At the r2SCAN+rVV10 level, DyNi2Si (space group Pnma) (partner: Al(111)) shows an adhesion energy per unit area on Al(111) calculated with r2SCAN+rVV10 of 2.95 J m⁻².